Calculated properties

With transition-state theory on CCSD(T)//PBE0-D3(BJ), we obtain for the gas-phase reaction TiCl4 + SiH4 → TiHCl3 + SiH3Cl (remark: not checked against measurements) a log10 of the rate per molecule in s⁻¹ under 100 Pa of the co-reactant (200 °C) of -10.2, a log10 of the rate per molecule in s⁻¹ under 100 Pa of the co-reactant (300 °C) of -7.8 and a log10 of the rate per molecule in s⁻¹ under 100 Pa of the co-reactant (400 °C) of -6.0.
With B3LYP-D4/C-PCM, we obtain for the first transition state in the aqueous cleavage of the Si-N bond of Si(NH2)2F-N(SiH3)2 (a cluster model of silicon nitride) by acid hydrolysis with H3O⁺ (3 further explicit waters, etchant at 1 mol/L, associative path; at this point: Si-O forms) a Si-N distance (bond to the leaving group) of 1.695 Å, a magnitude of the imaginary frequency of 60 cm-1, a Si-O distance (forming bond) of 2.828 Å and an angle between the forming bond and the bond to the leaving group of 83 degrees.
Calculations on gaseous SiEtCl2 (name: dichloro(ethyl)silicon) with ωB97M-V//ωB97X-D3(BJ) yield a change in the cation's energy on relaxing from the neutral's geometry of -1.16 eV and a change in the anion's energy on relaxing from the neutral's geometry of -0.90 eV.
Calculations on a Cl atom (in ClSi; bonded to Si) of reacted Si2Cl6 (split into Cl3Si2 (on Co) and 3 × Cl (on Co)) on bare Co(0001) (coverage 1.19 per nm²) with RPBE ΔSCF on r²SCAN+rVV10 geometries (remark: its lab check passed, but had no case like this; other products may be lower) yield a core-level Cl 2p3/2 binding energy (from the Fermi level, calibrated to one measured line) of 199.16 eV.
Calculations on COOH adsorbed on Ru(0001) with rev-vdW-DF2 yield a net Bader charge on the adsorbate of -0.39 e, a work function change on adsorption (one adsorbate per 1.02 nm²) of 0.06 eV and a highest harmonic wavenumber of the adsorbate of 3557 cm-1.
With harmonic transition-state theory on optB88-vdW//rev-vdW-DF2, we obtain for the surface reaction Ir(CH2CHCHCH2)* + O* = Ir* + CH2CHCH(CH2)O* on the (111) facet of Ir (remark: the same calculation in rev-vdW-DF2 missed its lab check on barriers; the saddle is only one stage's, and another may be higher; a much lower path may exist; DFT didn't follow the whole path) a log10 of the forward rate constant in s⁻¹ (200 °C, per site at unit coverages) of -6.9, a log10 of the forward rate constant in s⁻¹ (300 °C, per site at unit coverages) of -3.5, a log10 of the forward rate constant in s⁻¹ (400 °C, per site at unit coverages) of -1.2 and a log10 of the backward rate constant in s⁻¹ (300 °C, per site at unit coverages) of 5.7.
Calculations on a Zn atom (bonded to 4 O; to 5 O without the defect; 2.32 Å from the defect) at interstitial H (charge +1; as a hydroxyl; nearest metals Zn at 2.3 Å, Zn at 2.6 Å, Zn at 2.6 Å, In at 2.7 Å and In at 2.8 Å) in amorphous InGaZnO_x (In/Ga/Zn molar ratio 1/1/2) with r2SCAN meta-GGA (remark: such values missed their lab check; a learned potential made the glass; the sign means little, as η is near 1) yield a quadrupole coupling C_Q of ⁶⁷Zn of -30.9 MHz and a field-gradient asymmetry η of 0.91.
With HSE06-D3//r²SCAN+rVV10, we obtain for bis(1-dimethylamino-2-methyl-2-propoxo)tin adsorbed on hydroxylated α-Al2O3(0001), with 15.3 bridging OH per nm² (coverage 0.73 per nm², intact) (remark: not checked against measurements; partly dissociated, with a bond stretched by over 18%) an adsorption energy (negative if bound) of -1.65 eV.
With HSE06 ΔSCF on r²SCAN+rVV10 geometries, we obtain for a surface O atom (bonded to 2 H and Hf; donating an H bond to F; 0.2 Å above the adsorbate-free surface's top heavy atom) beside intact adsorbed hexafluorobutadiene on hydroxyl-covered monoclinic HfO2(-111) with OH densities of 2.3 nm⁻² (terminal) and 2.3 nm⁻² (bridging) (areal coverage of 0.76 per square nanometer) (remark: its lab check passed, but had no case like this; a bond of the surface opens) a core-level O 1s binding energy (from the vacuum level of the adsorbate-free surface, calibrated to one measured line) of 539.13 eV and a core-level O 1s binding-energy shift (relative to the substrate's own line) of 3.93 eV.
With HSE06 hybrid DFT, we obtain for Si adatom on free-standing monolayer 2H-MoTe2 (remark: the same atoms are lower as another defect; such sites, shapes and spins missed their lab check) a Bader charge of the Si atom (charge +1) of 0.51 e, a net spin moment (charge 0) of 2 μB, a distance from the Si atom to its nearest neighbour, Te (charge 0) of 2.55 Å, a height of the Si atom above the sheet's outer atomic plane (charge 0) of 2.47 Å, a Bader charge of the Si atom (charge 0) of 0.15 e and a distance from the Si atom to its nearest neighbour, Te (charge -1) of 2.60 Å.
Calculations on an In atom (bonded to 5 O at 2.08 to 2.19 Å) in amorphous indium-gallium oxide (1:1 In:Ga) (non-defective cell, melt-quench realization 4) with r2SCAN meta-GGA (remark: such values missed their lab check, which had only other elements; a learned potential made the glass) yield a quadrupole coupling C_Q of ¹¹⁵In of 150 MHz and a field-gradient asymmetry η of 0.25.
Calculations on the decomposition of adsorbed SiCl2OCH(CH2N(CH3)2)(CH3) to adsorbed dmap and SiCl2 on Ni-terminated δ-phase Ni2Si(100) (lattice parameters b < a < c) (dmap: 1-dimethylamino-2-propoxide) with rev-vdW-DF2 (remark: this method missed its lab check; the barrier may be too low, as DFT didn't follow the whole path) yield an activation barrier from the adsorbed reactant of 1.16 eV.
Calculations on an In atom (bonded to 4 O and 1 H; to 5 O without the defect; 1.95 Å from the defect) at an O vacancy holding one H (charge +1; as H on metal; the missing O was bonded to 2 In and 1 Zn; nearest metals Zn at 1.9 Å, In at 2.1 Å, In at 2.3 Å, Ga at 3.2 Å and Ga at 3.3 Å) in InGaZnO4 (amorphous, quench rate = 270 K/ps) with LAK on r²SCAN geometries (remark: such values missed their lab check, which had only other elements; a learned potential made the glass) yield a quadrupole coupling C_Q of ¹¹⁵In of -168 MHz.
Calculations on the (310) surface of CoSi (space group P213) (outer planes as cut: Si/Co/Si/Co at depths of 0.0/0.1/0.4/0.6 Å) with rev-vdW-DF2 (remark: not checked against measurements) yield a surface energy of 2.61 J/m².
Calculations on randomly placed Cu atoms on Al sites in IrAl (space group Pm-3m) (11.8 per 100 lattice sites, or 24% of the Al sites, atoms at rest, averaged over directions) with LDA + Kubo-Greenwood on PBEsol geometries (remark: not checked against measurements; spin-orbit coupling, which is left out, would probably raise it) yield a residual resistivity of 44.9 μΩ cm and a residual resistivity per defect concentration of 3.8 μΩ cm per % of sites.
With r²SCAN+rVV10, we obtain for the clean Cu(111) surface after uptake of 18.2 H atoms/nm² (0.66 nm² surface cell) a number of broken back bonds in the cell of 0.0.